First-principles data

| Crystal | Symmetry | Case | Functional | Remark | Result | observed |
|---|---|---|---|---|---|---|
| 4H-tin diselenide | - | - | HSE06@PBE | - | theoretical smallest direct gap 1.345 eV | SnSe2 (CdI2 type (C6), P-3m1): smallest direct gap = 1.62 eV (direct transition, optical absorption) |
| wurtzite MgTe | P63mc | +2% biaxial strain in the (11-20) plane | HSE03 | - | theoretical band gap 2.8 eV | unstrained MgTe (β, wurtzite, P63mc): band gap = 3.49 eV (direct) |
| DyMn$_6$In$_6$ | Immm | - | PBE | - | formation energy 0.1 eV per atom | - |
| Ti$_3$Ta$_3$C$_4$Si$_2$ | P3m1 | +3% biaxial strain in the (10-10) plane | SevenNet-0 (machine-learned potential) | - | energy relative to the unstrained cell 20.59 meV/atom; mean in-plane stress, positive in tension 8.679 GPa | - |
| AsAl2BN4 | Cm | - | PBEsol | - | hole mass (harmonic mean over directions) 0.982 m_e | - |
| zirconium germanate (ZrGeO$_4$) | Cmmm | - | PBEsol | - | hole mass (harmonic mean over directions) 1.697 m_e; shear modulus (Hill average) 109.6 GPa; Young's modulus (Hill average) 282.6 GPa; Poisson's ratio (Hill average) 0.289; longitudinal speed of sound in a polycrystal 8.064 km/s | - |
| tin (Sn) | I4/mmm | - | MACE-MPA-0+D3(BJ) (machine-learned potential) | - | bulk modulus 40 GPa | Sn (I41/amd): bulk modulus = 58.2 GPa (cast) |
| Ta$_3$CN$_2$ | Amm2 | +1.6% uniaxial strain along [100] | PBEsol | - | volume 12 Å³ per atom | - |
| ZrV$_3$Si$_4$ | Pm | - | optB86b-vdW | - | density of states within about 0.2 eV of the Fermi level 0.803 states/eV per atom | - |
| Tl$_3$AsS$_3$ | R3m | +2.25% shear strain between [0001] and [11-20] | PBEsol | doubtful | mean electronic relative permittivity 11.38; long-wavelength refractive index (mean over directions) 3.374 | - |
| PtNiAl$_2$ | P2$_1$ | +1.6% biaxial strain in the (010) plane, other dimensions held | PBEsol | doubtful | density of states within about 0.2 eV of the Fermi level 0.234 states/eV per atom | - |
| Ba$_2$LaSbO$_6$ | R-3 | - | r2SCAN | - | elastic constant C33 179.7 GPa; elastic constant C44 40.27 GPa | - |
| Mg2SnGeO6 | R3 | - | mBJ | - | hole mass (harmonic mean over directions) 2.286 m_e | - |
| SrBaRhO$_4$ | I4mm | -1.2% biaxial strain in the (001) plane | PET-OMat-S (machine-learned potential) | - | energy relative to the unstrained cell 3.159 meV/atom; mean in-plane stress, positive in tension -2.909 GPa | - |
| ScInGa$_2$O$_6$ | P3m1 | - | SevenNet-0 (machine-learned potential) | without LO-TO splitting | highest zone-center phonon 659 cm⁻¹ | - |
| ZrCrN2 | P4/mmm | +2.25% biaxial strain in the (001) plane | PET-OMat-S (machine-learned potential) | - | volume 11 Å³ per atom | - |